DFT results

With LAK on r2SCAN geometries, we obtain for an In atom (bonded to 6 O; 3.94 Å from the defect) at an O vacancy holding one H (charge -1; as H on metal; the missing O was bonded to 1 In, 1 Ga and 1 Zn; nearest metals Ga at 1.8 Å, Zn at 2.1 Å, In at 2.6 Å, Zn at 2.7 Å and Zn at 3.3 Å) in InGaZnO4 (amorphous) (remark: such values missed their lab check, which had only other elements; a learned potential made the glass; it may ionize in a larger cell; metals trap two of the electrons, and in HSE06 such forms are almost never as stable as charge +1; includes a lasting rearrangement of the glass; the sign means little, as η is near 1) a ¹¹⁵In nuclear quadrupole coupling constant (C_Q) of -207 MHz.